First-principles data

According to r2SCAN meta-GGA, MgBaSrPAs (Cmc21, orthorhombic) has an electron effective mass of 0.48 m_0.

According to PET-OMAD-S (machine-learned potential), SnGa2Mg4Ba (P4/mmm, tetragonal) has a bulk elastic modulus of 39 GPa.

According to HSE06 hybrid DFT, ZnInCd3 (Cm) (on the lattice of ZnInGa3) (remark: without LO-TO splitting) has a top zone-centre optical mode of 271 cm-1.

At the HSE06 hybrid DFT level, CaYPt2 (P4/mmm) (remark: without LO-TO splitting) shows a top zone-centre optical mode of 229 cm-1.

At the r2SCAN meta-GGA level, Ca4Ag3AuP4 (Imm2) shows a formation enthalpy of -0.9 eV per atom.

According to r2SCAN meta-GGA, SrVF6 (R-3m) (-1% biaxial strain in the (11-20) plane) has a net spin moment of 0.1 μB per atom.

According to HSE06 hybrid DFT, ordered Sr0.5Ca1.5Ag3Al (R3m, rhombohedral) has a DOS within ~0.4 eV of E_F of 0.432 states/eV per atom.

According to HSE12, Ta2W2S7Se (P3m1) has a DOS within ~0.4 eV of E_F of 0.320 states/eV per atom.

According to r2SCAN meta-GGA, InTl2K3O6 (C2/m, monoclinic) (remark: doubtful) has an orientationally averaged effective hole mass (harmonic average) of 1.781 m_0.

At the HSE06 hybrid DFT level, Cd3AuCa (I4mm, tetragonal) shows a calculated VBM–CBM gap of 0.0 eV.

At the r2SCAN meta-GGA level, AlAgMg2Te4 (I-42m, tetragonal) shows a bulk elastic modulus of 42 GPa.

According to DFT (PBEsol), B3PAsSb (P3m1) has an ε_s of 11.

At the r2SCAN meta-GGA level, CuBTeSe (Cc, monoclinic) shows a polycrystalline transverse sound velocity of 2.856 km/s and an elastic Debye temperature θ_D of 352.8 K.

At the PET-OMat-S (machine-learned potential) level, ZnAuBa4 (P4/mmm, tetragonal) shows an elastic constant C44 of 7.14 GPa, a polycrystalline Poisson's ratio ν (Hill average) of 0.260, a longitudinal wave speed c_L in a polycrystal of 2.307 km/s, a polycrystalline transverse sound velocity of 1.313 km/s and an elastic Debye temperature θ_D of 123.9 K.

At the HSE06 hybrid DFT level, barium hexafluoronickelate(IV) (R-3m, rhombohedral) (-1% axial strain in the [1-100] direction) shows a calculated minimum vertical band gap of 3.877 eV.

At the SevenNet-0 (machine-learned potential) level, AlAgSe2O8 (C2/m, monoclinic) shows a bulk elastic modulus of 35 GPa.

According to DFT (PBEsol), ordered Cs0.2K0.6Rb0.2F (Cm, monoclinic) has a formation enthalpy of -2.7 eV per atom.

At the RS-DDH level, ZnSc2O4 (R3m, rhombohedral) (at a pressure of 8 GPa) shows a calculated VBM–CBM gap of 5.2 eV.

According to HSE06 hybrid DFT, cesium cyanide (Pmmn, orthorhombic) has a calculated VBM–CBM gap of 6.5 eV.

At the SCAN level, Cu2ZnGeS3Te (Cm) (+4.5% shear strain between [001] and [010]) shows a calculated VBM–CBM gap of 0.4 eV.

At the r2SCAN meta-GGA level, ordered CuIn0.5Ga0.5SeTe (C2, monoclinic) shows a mean atomic volume of 26 A^3/atom.

According to AFQMC, KBO2 (I-42d) has a cohesive energy per atom of 5.385 eV per atom.

According to r2SCAN meta-GGA, Co2Ni2GePb (P4mm, tetragonal) has a formation enthalpy of 0.3 eV per atom.

According to rVV10, GeGaSbSe (P3m1) has a mean atomic volume of 28 A^3/atom.